Calculated properties

gas-phase dissociative electron attachment e⁻ + Sr(allyl)2 → Sr(allyl) + allyl⁻ by B2GP-PLYP-D3(BJ)//ωB97X-D3(BJ) (remark: not checked against measurements) → thermochemical onset at 0 K 1.96 eV
low-k organosilicate glass (SiCOH) with a 2:3 CH3:Si ratio (Si$_{27}$C$_{18}$O$_{45}$H$_{54}$ supercell), reaction Si-CH3 + H2 → Si-H + CH4 of one molecule with one Si-CH3 bond, 1.83 Å bond selected for a low-energy activated complex, first shell of 3 O and 1 C for the attacked Si, 3 H and 1 Si for the leaving C, Si–C–neighbor angles 110°, 111°, 113° by r2SCAN+rVV10 (remark: the glass is a bond-switching model) → zero-point energy correction to the pre-reaction complex energy (relative to the free gas and the empty glass) 0.06 eV, ZPE correction to the reaction energy (relative to the free gas and the empty glass, by-product removed to the gas phase) 0.18 eV
3R-stacked bilayer WSe$_{2}$ (AbA BcB), notation starts at the bottom, capitals mark anions, charge added by symmetric dual gating, carriers thermalized at 300 K, structure kept fixed by rev-vdW-DF2 (remark: not checked against measurements) → carrier density in layer 1 from the bottom normalized to the total of 3×10¹³ holes/cm² 0.45, carrier density in layer 2 from the bottom normalized to the total of 3×10¹³ holes/cm² 0.55, carrier density in layer 1 from the bottom normalized to the total of 1×10¹³ holes/cm² 0.44, carrier density in layer 2 from the bottom normalized to the total of 1×10¹³ holes/cm² 0.56, carrier density in layer 1 from the bottom normalized to the total of 0.3×10¹³ holes/cm² 0.44, carrier density in layer 2 from the bottom normalized to the total of 0.3×10¹³ holes/cm² 0.56
baddeleyite (O$_{2}$Zr), F interstitial defect complexed with a H interstitial defect, charge -1, spin 1/2, about C1 symmetry, nucleus: Zr with 7 O at 2.11 to 2.30 Å and 1 H at 2.43 Å, with the most spin by HSE06 hybrid DFT (remark: hardly checked against measurements for such a metal; this charge is never the stable one; the orbital term is left out, and may be large; the isotropic part lacks core polarization) → axial hyperfine parameter b of ⁹¹Zr (defined by A∥ = a + 2b) -10.6 MHz
polar Pca2₁ phase of ZrO$_{2}$ with 6.25 cat.% Ge, Zr$_{30}$Ge$_{2}$O$_{64}$ SQS supercell, one configuration, matched to the polar phase's (001) plane at -1% biaxial strain, own lowest-energy orientation by r2SCAN+rVV10 → crystal volume per cation-sublattice site 33.37 Å3, average in-plane normal stress, (σ$_{1}$ + σ$_{2}$)/2, tension positive -4.1 GPa
O$_{2}$ at the S site of a free-standing CdI2-type (1T) SnS$_{2}$ monolayer by HSE06 hybrid DFT (remark: one charge is never the lowest in HSE06 (negative U); such values missed their lab check) → E(2+/+) - E$_{VBM}$ 0.78 eV, E$_{CBM}$ - E(2+/+) 1.74 eV, ε(+2/+1) − E$_{vac}$ -6.66 eV, E(+/0) - E$_{VBM}$ 0.36 eV, E$_{CBM}$ - E(+/0) 2.17 eV, ε(+1/0) − E$_{vac}$ -7.08 eV
a free-standing (001) film of 7 cation layers cut from rutile (P42/mnm) GeO2, bare by r2SCAN+rVV10 (remark: not checked against measurements; the k-mesh can miss a band edge) → E$_{vac}$ − E$_{CBM}$(bulk) averaged over both faces 4.78 eV
wurtzite-type AlN containing Ge at 6.25% of cation sites and charge-balancing cation vacancies at 2.08% of cation sites, zero pressure, single Al$_{44}$Ge$_{3}$N$_{48}$ SQS realization, lowest switching path found with all atoms free to move independently, 48 f.u. by r2SCAN meta-GGA (remark: not checked against measurements) → ferroelectric switching barrier 77.8 meV per formula unit